Simulation summary

Formula & Case & Method & Remark & Result \\
\hline
hydroxylated wurtzite ZnO(0001) (5.6 bridging OH/nm²) & surface O atom (bonded to H and 2 Zn; donating an H bond to O; 0.2 Å above the adsorbate-free surface's top heavy atom) beside reacted iPrOH (split into C3H7O (on Zn) and H (on O)), surface concentration Γ = 0.92 nm⁻² & HSE06 ΔSCF on r2SCAN+rVV10 geometries & the slab has an unscreened polarization field; the slab's own field lowers the top's lines by roughly 0.2 eV against the substrate's; other products may be lower & O 1s binding energy (referenced to the vacuum level of the adsorbate-free surface, calibrated to one measured line) 533.33 eV; O 1s core-level shift with respect to the substrate line 0.21 eV \\
bare α-Al2O3(0001) & N atom (bonded to 2 C and Ta; one of 3 alike) of intact adsorbed Ta(NMe2)5, coverage 0.73 per nm² & HSE06 ΔSCF on r2SCAN+rVV10 geometries & not checked against measurements; partly dissociated, with a bond stretched by over 18%; at best metastable, as a reacted form is lower & N 1s binding energy shift with respect to N bonded to 2 C and Ta in gaseous pentakis(dimethylamido)tantalum, average of 5 such atoms 0.81 eV \\
clean GaN(10$\bar{1}$0) & ordered monolayer of the amine C12H27N (R-NH2 → RNH2*, R = dodecyl), surface density 3.04 molecules per nm², 1 in each cell & r2SCAN+rVV10 on rev-vdW-DF2 geometries & not checked against measurements; protons moved, so the layer isn't quite the equation's product & ΔE$_{rxn}$ per molecule (vs uncoated surface + gas, negative if favourable) -3.21 eV \\
α-cristobalite SiO$_2$(101) with a single-silanol density of 4.9 nm⁻² & band of the bend of CH bonded to two C and Zr (the 2nd highest in wavenumber of 6 such; one mode per cell) at the reacting site after the step O-SiMe3* + ZrCp(NMe2)3 → O-Zr(C5H5)(NMe2)2* + SiMe3(NMe2) (earlier: SiMe3(NMe2) binds at O-H and loses NMe2 as HNMe2), 1.6 nm² surface cell & rev-vdW-DF2 & not checked against measurements; the product may have lower forms & integrated IR absorption intensity per cell, polarised along the surface normal 0.0 km/mol \\